{"compound": "PdAuBe", "space_group": "P4/mmm", "method": "DFT (r2SCAN)", "net spin moment [μB per atom]": 0.00}